HSE06 on r2SCAN geometries run on C_P-doped InAlP₂ (P-4m2) at 6.25% site fraction, 1.4×10²¹ C/cm³, ordered alloy, periodic array of neutral dopants, at the undoped r2SCAN lattice, no spin-orbit coupling (remark: this method missed its lab check) finished: calculated change in the band gap (undoped host with as many holes in jellium) = 0.011 eV, optical effective mass (undoped host with as many holes in jellium) = 0.664 m_e, unscreened plasma energy (undoped host with as many holes in jellium) = 1.68 eV
HSE06 on r2SCAN geometries run on α-phase Ga₂O₃ (space group R-3c) with 4.17% of the O atoms replaced by Cl (2.6×10²¹ cm⁻³), periodic array of neutral dopants, at the undoped r2SCAN lattice, no spin-orbit coupling (remark: this method missed its lab check) finished: calculated change in the band gap (undoped host with as many electrons in jellium) = -0.249 eV, optical effective mass (undoped host with as many electrons in jellium) = 0.492 m_e, unscreened plasma energy (undoped host with as many electrons in jellium) = 2.70 eV
DFT-r2SCAN run on InSb (F-43m) with Hg replacing 3.12% of the In atoms (4.5×10²⁰ cm⁻³), periodic array of neutral dopants, at the undoped r2SCAN+rVV10 lattice, no spin-orbit coupling (remark: the same calculation in HSE06 missed its lab check) finished: calculated change in the band gap (undoped host with as many holes in jellium) = 0.004 eV, rise of the absorption edge (undoped host with as many holes in jellium) = 0.407 eV, optical effective mass (undoped host with as many holes in jellium) = 0.377 m_e, unscreened plasma energy (undoped host with as many holes in jellium) = 1.28 eV
LAK on r2SCAN geometries run on InGaZnO4 (R3m) with Ge on 11.1% of the Zn sites (1.4×10²¹ cm⁻³), crystal with Ga and Zn in separate layers, periodic array of neutral dopants, at the undoped r2SCAN lattice, site symmetry m, no spin-orbit coupling (remark: the same calculation in HSE06 missed its lab check) finished: calculated change in the band gap (undoped host with as many electrons in jellium) = 0.033 eV, rise of the absorption edge (undoped host with as many electrons in jellium) = 1.894 eV, optical effective mass (undoped host with as many electrons in jellium) = 0.623 m_e, unscreened plasma energy (undoped host with as many electrons in jellium) = 2.46 eV
LAK on r2SCAN geometries run on InN (P63mc) with Sn on 1.39% of the In sites (4.5×10²⁰ cm⁻³), periodic array of neutral dopants, at the undoped r2SCAN lattice, no spin-orbit coupling (remark: the same calculation in HSE06 missed its lab check) finished: calculated change in the band gap (undoped host with as many electrons in jellium) = -0.009 eV, rise of the absorption edge (undoped host with as many electrons in jellium) = 1.274 eV, optical effective mass (undoped host with as many electrons in jellium) = 0.325 m_e, unscreened plasma energy (undoped host with as many electrons in jellium) = 1.37 eV
DFT-r2SCAN run on ZnSe (F-43m) with Li replacing 3.12% of the Zn atoms (6.9×10²⁰ cm⁻³), periodic array of neutral dopants, at the undoped r2SCAN lattice, no spin-orbit coupling (remark: the same calculation in HSE06 missed its lab check) finished: calculated change in the band gap (undoped host with as many holes in jellium) = 0.019 eV, rise of the absorption edge (undoped host with as many holes in jellium) = 0.290 eV, optical effective mass (undoped host with as many holes in jellium) = 0.698 m_e, unscreened plasma energy (undoped host with as many holes in jellium) = 1.16 eV